We ran rev-vdW-DF2 on CHNH on the Hf/N-terminated (100) surface of HfN (remark: the program warned about an electronic state) and found that its net adsorbate charge (Bader partitioning of the electron density) is -0.81 e, its ΔΦ (after minus before adsorption) at one adsorbate per 1.03 nm² is -0.03 eV and its harmonic ν_max of the adsorbate is 3278 cm-1.